Computed values

At the r2SCAN level, orthorhombic ordered BaTe0.2Se0.8 in Immm, orthorhombic shows a static dielectric constant of 12.7. According to PBEsol, triclinic ordered MgSn0.75Ge0.25N2 in P1, triclinic has a static dielectric constant of 10.1. At the PBEsol level, MgZn2STe2 in Imm2 (remark: doubtful) shows a static dielectric constant of 10.1. At the PBEsol level, rhombohedral Sn3AsO4F3 in R3, rhombohedral shows a static dielectric constant of 18.2.